Calculated properties

CoAg2Cu [P4/mmm], on the lattice of CoPt2Cu by r2SCAN => net spin moment 0.46 μB/atom
Ta2MoPd9 [P4/mmm], +2.4% biaxial strain in the (001) plane by PBEsol (remark: doubtful) => net spin moment 0.32 μB/atom
CsRb<sub>2</sub>MnO<sub>4</sub> [I-42m, #121], at 0.5 GPa by LDA => net spin moment 0.25 μB/atom
Mn<sub>3</sub>FeCo<sub>2</sub>Ni<sub>6</sub> [Pmm2, #25], -1% biaxial strain in the (001) plane by HISS => net spin moment 1.81 μB/atom
Tl<sub>2</sub>NiCl<sub>5</sub> [I4mm, #107] by r2SCAN+SOC => net spin moment 0.12 μB/atom
InNi<sub>5</sub> [P-62m, #189] by r2SCAN => net spin moment 0.34 μB/atom
Mn<sub>3</sub>Fe<sub>3</sub>Co<sub>2</sub>Ni<sub>2</sub> [P4mm, #99], -2.25% biaxial strain in the (001) plane by SOGGA (remark: doubtful) => net spin moment 0.68 μB/atom
VCuCd<sub>2</sub> [P4/mmm, #123] by PBEsol (remark: not the ground state) => net spin moment 0.49 μB/atom
V<sub>4</sub>FeZn [P4/mmm, #123] by PBEsol => net spin moment 0.01 μB/atom
MnPd<sub>3</sub>Co<sub>3</sub>Pt [P4mm, #99] by r2SCAN => net spin moment 1.40 μB/atom
Ca3CoO6 [Fm-3m] by PBEsol+SOC => net spin moment 0.30 μB/atom
NbCo<sub>2</sub>Pb [Fm-3m, #225], on the lattice of NbCo2Sn by HSE06 => net spin moment 0.75 μB/atom
Cr<sub>2</sub>PdTe<sub>6</sub> [P-31m, #162] by HSE12s => net spin moment 0.57 μB/atom
HfMn<sub>3</sub>Li<sub>8</sub> [P3m1, #156], on the lattice of HfMn3Zn8 by PBEsol => net spin moment 0.87 μB/atom
HfCrRuAl [F-43m, #216], spins up-up-down-down by MN12-SX => net spin moment 0.00 μB/atom
YMn3Al3GaO12 [R-3], spins parallel by SCAN+rVV10 => net spin moment 0.60 μB/atom
NiTaF<sub>6</sub> [P4/mmm, #123], P4/mmm order with 67% unlike pairs by PBEsol+U => net spin moment 0.37 μB/atom
TaCo<sub>2</sub> [Fd-3m, #227], spins ferromagnetic by PBEsol => net spin moment 0.18 μB/atom
FeCoSi [P6<sub>3</sub>/mmc, #194] by PBEsol => net spin moment 0.71 μB/atom
B2 CoFe [Pm-3m] by PBEsol+SOC => net spin moment 2.24 μB/atom [experimental value: saturation moment per atom = 2.5 μB (0 K)]
V<sub>2</sub>Sn<sub>3</sub>S<sub>2</sub>Se<sub>8</sub> [P3m1, #156], on the lattice of Ta2Sn3S2Se8 by r2SCAN+rVV10 => net spin moment 0.14 μB/atom
ZrCrAl<sub>6</sub> [P4/mmm, #123] by LDA (VWN) => net spin moment 0.17 μB/atom
HoY<sub>2</sub>O<sub>4</sub>I [P4/mmm, #123], on the lattice of HoBi2O4I by PBEsol => net spin moment 0.50 μB/atom
TiVO<sub>3</sub> [Pm-3m, #221] by PBEsol (remark: not the ground state) => net spin moment 0.60 μB/atom
PbPr2Sc2O7 [I4/mmm] by GAM => net spin moment 0.33 μB/atom
MgMnTeO6 [P312], at 6 GPa by HSE06 (remark: not the ground state) => net spin moment 0.33 μB/atom
Ti<sub>2</sub>CrIr<sub>2</sub>NiGa<sub>2</sub> [P-4m2, #115] by BEEF-vdW => net spin moment 0.14 μB/atom
FeCu<sub>2</sub> [P2<sub>1</sub>/m, #11], +1.5% shear strain between [100] and [010] by r2SCAN (remark: not the ground state) => net spin moment 0.00 μB/atom
Fe<sub>5</sub>IrSi<sub>2</sub> [P-4m2, #115] by PBEsol => net spin moment 1.17 μB/atom
Co<sub>2</sub>PdPt<sub>4</sub> [I4mm, #107] by rMS-RPBEl => net spin moment 0.74 μB/atom
Y<sub>5</sub>Mo<sub>2</sub>O<sub>12</sub> [C2/m, #12], +1.5% uniaxial strain along [100] by PBEsol => net spin moment 0.05 μB/atom
SnMnS<sub>3</sub> [P2<sub>1</sub>/m, #11], on the lattice of CoMnS3 by PBEsol => net spin moment 0.07 μB/atom